With transition-state theory on RPBE//r2SCAN+rVV10, we obtain for the etch step F2(g) → F (on a further Si and a further Ge) + F (on a further Si), with the surface's Si-Ge parted (the first reaction of F2 near the Si-Ge dimer bond of (*GeF)(*Si)2SiF) on Si0.5Ge0.5(100)-2×1 with one F saturating the dangling bond of each dimer atom (near the site: one Ge that starts bonded to F at 1.75, Si at 2.40, Si at 2.47 and Ge at 2.44 Å, 1.22 nm² cell) (remark: r2SCAN+rVV10 missed its lab check on barriers; another bond may react more easily; one random arrangement of the alloy) a log₁₀[r(1 Torr, 25 °C)/s⁻¹] for reaction from the gas phase (r per free site) of -3.9, a log₁₀[r(1 Torr, 250 °C)/s⁻¹] for reaction from the gas phase (r per free site) of -1.1 and a log₁₀[r(1 Torr, 600 °C)/s⁻¹] for reaction from the gas phase (r per free site) of 0.6.
Calculations on a V_C-Be_C pair in cubic diamond (C) (net magnetization 1 μB (q = +1), 0 μB (q = 0)) with DD-r2SCAN (remark: such values missed their lab check) yield an Eem^vert (e⁻ capture, initial q = +1) of 5.28 eV and a vertical photoionisation energy for hole release from charge state +1 of 0.30 eV.
Calculations on an ordered monolayer of the carboxylic acid C9H18O2 (R-COOH → RCOO* + ½ H2, R = octyl) on bare CoSi2(111), ending in a Si-Co-Si trilayer (4.1 molecules per square nanometre, with 2 in the computational cell) with optB88-vdW on rev-vdW-DF2 geometries (remark: this kind of calculation missed its lab check; such changes were mostly too negative; noisy by about 0.05 eV) yield a WF shift vs. uncoated substrate of -2.57 eV.
Calculations on Se_O in ordered Hf0.5Zr0.5O2 (P-1, no. 2) (at the 2i position of the ordered alloy, a site surrounded by 1 Hf, 2 Zr and 1 O atoms at 2.20 Å on average) with DD-RSH-CAM (remark: this charge state isn't settled) yield a Se–O nearest-neighbour bond length for charge +6 of 1.70 angstrom, a magnitude of the Se displacement from its lattice site for defect charge +6 of 1.81 angstrom, a Se–O nearest-neighbour bond length for charge +4 of 1.75 angstrom, a magnitude of the Se displacement from its lattice site for defect charge +4 of 1.82 angstrom, a Se–O nearest-neighbour bond length for charge +2 of 1.91 angstrom and a magnitude of the Se displacement from its lattice site for defect charge +2 of 1.55 angstrom.
With PBEsol on rescaled r2SCAN geometries, we obtain for C trapped at a vacancy of Ni in NiSi2 (Fm-3m) (remark: not checked against measurements) a base-10 logarithm of the number of vacancies per host atom needed to bind half of the carbon atoms at 100 °C of -20.3, a base-10 logarithm of the number of vacancies per host atom needed to bind half of the carbon atoms at 400 °C of -11.3 and a base-10 logarithm of the number of vacancies per host atom needed to bind half of the carbon atoms at 800 °C of -7.1.
Calculations on the 2H polytype of MoSe2 (P63/mmc) with antimony replacing 6.25% of the selenium (2.0×10²¹ dopant atoms per cm³) (layered bulk, neutral dopants in a periodic supercell, undoped r2SCAN+rVV10 lattice parameters, without SOC) with LAK on r2SCAN+rVV10 geometries (remark: the same calculation in HSE06 missed its lab check) yield a calculated band gap change of the undoped host at the same hole concentration in a jellium background of 0.002 eV.
With PW6B95-D3(BJ)//ωB97X-D3(BJ), we obtain for gaseous RuHCl5 (remark: the singlet is spin-contaminated, so the true gap may be twice this; spin-contaminated; a species has a lower, rearranged form) an ES − ET of 50.7 kJ/mol.
Calculations on the dissociation of adsorbed SiHCl3 into adsorbed SiCl3 and H on CH2CHCH2-precovered Co/Si-terminated CoSi(100) (3.4 CH2CHCH2/nm²) (surface cell area 1.17 nm²) with harmonic transition-state theory on optB88-vdW//rev-vdW-DF2 (remark: the same calculation in rev-vdW-DF2 missed its lab check on clean surfaces' barriers; the layer rearranges into a higher form than its reference, and a lower one may exist; may be too fast, as any rise to the separated fragments isn't counted) yield a log10 of the forward rate coefficient in s⁻¹ at 200 °C of 12.3, a log10 of the forward rate coefficient in s⁻¹ at 300 °C of 12.5, a log10 of the forward rate coefficient in s⁻¹ at 400 °C of 12.6 and a log10 of the unblocked reaction probability per gas-surface encounter at 300 °C (no blocking by the layer) of 0.0.
With r2SCAN+rVV10, we obtain for the band of the twist of CH2 bonded to two C (mixed with the wag of CH2 bonded to C and Ir; the higher in wavenumber of 2 such; one mode per cell) at the reacting site after the step Ru(EtCp)2 → C14H17Ru* + H* (Ru(EtCp)2 dissociates at a C-H bond of an ethyl's CH3) on clean (111) surface of iridium (cell area 1.0 nm²) (remark: such values missed their lab check in r2SCAN+rVV10; the product may have lower forms) a harmonic frequency ω of 1211 cm⁻¹.
With r2SCAN+rVV10, we obtain for the removal of one surface atom as H2O(g) on bixbyite-type Y2O3(111) prehydroxylated with 3.1 OH/nm² in bridge sites, after uptake of 0.5 HCl/nm² (1.94 nm² surface cell) (remark: not checked against measurements; an upper bound) a ΔE_rem (minimum over sites found, any ligands supplied by the surface) of 2.20 eV.
With HSE06 on r2SCAN geometries, we obtain for an O atom (bonded to 1 In and 2 Ga; 2.74 Å from the defect) at an O vacancy holding one H (charge -1; as H on metal; the missing O was bonded to 3 Ga; nearest metals Ga at 1.9 Å, Ga at 2.2 Å, Ga at 2.5 Å, Ga at 2.5 Å and Ga at 2.9 Å) in a-In-Ga-O (cation ratio In:Ga = 1:2) (remark: such values missed their lab check; a learned potential made the glass; metals trap two of the electrons, and in HSE06 such forms are almost never as stable as charge +1; includes a lasting rearrangement of the glass) a ¹⁷O quadrupolar coupling constant C_Q of 5.43 MHz.
Calculations on the adsorbed product of the step CoCp(CO)2 → Co(C5H5)(CO)* + CO* on clean (0001) surface of titanium (at a coverage of 0.84/nm²) with r2SCAN on r2SCAN+rVV10 geometries (remark: the product may have lower forms) yield a post-adsorption work function φ of 3.96 eV.
With HSE06 on r2SCAN+rVV10 geometries, we obtain for La,H-codoped monoclinic ZrO2 (P21/c) with La on 3.12% of cation sites and H on 1.56% of anion sites (zero pressure, one Zr31LaO63H SQS) (remark: not checked against measurements) a ΔE_HOMO relative to the polar Pca2_1 phase, aligned at the anions of 0.01 eV and a conduction-band offset relative to the polar Pca21 phase (anion-aligned) of -0.16 eV.
With LAK on r2SCAN geometries, we obtain for an O atom (bonded to 3 In and 1 Ga at 1.85 to 2.36 Å) (the lower in coupling of 2 such) in a-In-Ga-O (cation ratio In:Ga = 2:1) (quenched, defect-free, sample ID 3) (remark: such values missed their lab check; a learned potential made the glass) a ¹⁷O quadrupolar coupling constant C_Q of -2.45 MHz.
With HSE06 hybrid DFT, we obtain for an O vacancy holding one H (charge 0; as H on metal; the missing O was bonded to 3 In and 1 Zn; nearest metals Zn at 2.3 Å, In at 2.3 Å, In at 2.3 Å, In at 2.6 Å and In at 3.0 Å) in amorphous indium gallium zinc oxide with an atomic ratio of In:Ga:Zn = 1:3:6 (remark: not checked against measurements; a learned potential made the glass; it may ionize in a larger cell) a relative energy E_rel (zero at the mean of the two neighboring charge states, positive for a never-stable form) of 0.23 eV.
Calculations on the wet-chemical step in which aqueous HF2⁻ breaks the Si-Cl bond on post-halogen-etch silicon (modeled as the cluster Si(SiH3)3-Cl) (2 additional explicit water molecules, 1 M etchant, associative mechanism) with PBE0-D3(BJ)/SMD//B3LYP-D4 (remark: this method missed its lab check; in ωB97M-V/SMD it lies below a neighboring minimum, so is no barrier from that side) yield an activation free energy from the separated reactants to the first transition state (Si–F bond formation) at 25 °C of 25.2 kJ/mol.